FeCo4Al3 [R-3m] by r2SCAN -> bulk modulus 188 GPa
KTlS [P21/m] by r²SCAN+rVV10 -> shear modulus 10 GPa, Young's modulus 27 GPa
olivine-type Ca2SiS4 by HSE06 -> theoretical band gap 4.25 eV
Ca2MnF6 [P-3m1] by r²SCAN+U -> density 3.60 g/cm³, energy above competing phases 17 meV/atom